Q: What does r2SCAN+U give for LiCoP2O7 (100) (space group No. 14)?
A: The adsorption energy of atomic hydrogen on a surface anion is -1.87 eV.

Q: What does r2SCAN+U give for La16CuNi7O32 (010) (space group No. 2) (on: anion)?
A: The adsorption energy of atomic hydrogen on a surface anion is -1.31 eV.

Q: What does r2SCAN+U give for the (110) surface of GaVO4 (space group Cmcm) (on: anion)?
A: The adsorption energy of atomic hydrogen on a surface anion is -0.49 eV.

Task: estimate the r2SCAN+U with 0 eV on Fe result for Na4Fe5Ge7O24 (1-10) (space group No. 1) (on: anion, u: Fe 0).
Answer: adsorption energy of atomic hydrogen on a surface anion -1.84 eV

Q: What does r2SCAN+U give for the (100) surface of Cr5O12 (space group Pbcn) (on: anion)?
A: The adsorption energy of atomic hydrogen on a surface anion is -0.99 eV.

Q: What does r2SCAN+U give for Y8W11O46 (001) (space group No. 3) (on: anion)?
A: The adsorption energy of atomic hydrogen on a surface anion is -3.27 eV.

Task: estimate the r2SCAN+U result for low-temperature tetragonal La2NiO4 (100).
Answer: adsorption energy of atomic hydrogen on a surface anion -0.05 eV

Task: estimate the r2SCAN+U result for the (100) surface of AgMo2(PO4)3 (space group C2) (on: anion).
Answer: adsorption energy of atomic hydrogen on a surface anion -1.60 eV

Task: estimate the r2SCAN+U result for Sm2MnInO6 (11-2) (space group No. 14) (on: anion).
Answer: adsorption energy of atomic hydrogen on a surface anion -0.97 eV

Task: estimate the r2SCAN meta-GGA result for LaTa2VO9 (100) (space group No. 33) (on: anion).
Answer: adsorption energy of atomic hydrogen on a surface anion -1.37 eV

Task: estimate the r2SCAN+U result for TaVO5 (010) (space group No. 62) (on: anion).
Answer: adsorption energy of atomic hydrogen on a surface anion -1.21 eV

Task: estimate the r2SCAN+U result for the (001) surface of Ba6VMo5O24 (space group P-1) (on: anion).
Answer: adsorption energy of atomic hydrogen on a surface anion -2.68 eV

Task: estimate the r2SCAN meta-GGA result for Sc11Nb3O24 (-112) (space group No. 1).
Answer: adsorption energy of atomic hydrogen on a surface anion -0.01 eV

Q: What does r2SCAN+U give for MgV3O8 (100) (space group No. 14)?
A: The adsorption energy of atomic hydrogen on a surface anion is -0.42 eV.

Q: What does r2SCAN+U give for the (100) surface of NiTi11O24 (space group Cmmm) (on: anion)?
A: The adsorption energy of atomic hydrogen on a surface anion is -2.79 eV.

Q: What does r2SCAN meta-GGA give for Li2MgMn3O8 (100) (space group No. 212) (on: anion)?
A: The adsorption energy of atomic hydrogen on a surface anion is -1.44 eV.

Task: estimate the r2SCAN meta-GGA result for Li4NiSn4O12 (001) (space group No. 4).
Answer: adsorption energy of atomic hydrogen on a surface anion -2.13 eV

Q: What does r2SCAN+U give for the (110) surface of CoO(OH) (space group Pnma) (on: anion)?
A: The adsorption energy of atomic hydrogen on a surface anion is -0.97 eV.

Task: estimate the r2SCAN meta-GGA result for MoO3 (001) (space group No. 4) (on: anion).
Answer: adsorption energy of atomic hydrogen on a surface anion -1.03 eV

Q: What does r2SCAN+U give for Y2MgNiO6 (11-2) (space group No. 14) (on: anion)?
A: The adsorption energy of atomic hydrogen on a surface anion is -2.80 eV.

Task: estimate the r2SCAN+U result for AgMo3O10 (010) (space group No. 13) (on: anion).
Answer: adsorption energy of atomic hydrogen on a surface anion -1.76 eV

Q: What does r2SCAN meta-GGA give for the (001) surface of Ho2Te4O11 (space group C2/c)?
A: The adsorption energy of atomic hydrogen on a surface anion is -0.22 eV.

Task: estimate the r2SCAN meta-GGA result for the (010) surface of CoSc9Al2Ta3Nb9O48 (space group P1) (on: anion).
Answer: adsorption energy of atomic hydrogen on a surface anion -1.52 eV

Task: estimate the r2SCAN meta-GGA result for CuAs2O4 (001) (space group No. 135) (on: anion).
Answer: adsorption energy of atomic hydrogen on a surface anion -1.33 eV